DFT results

HSE06 hybrid DFT gives a Sb_Hf center in CaLa2HfO6 (R3, no. 146) (1/4 substitution) a lattice constant a of 5.924 Å, a lattice constant c of 14.75 Å, a mean distance from the doped site to its 6 nearest neighbours of 2.137 Å and a change in volume per atom of 0.244 %.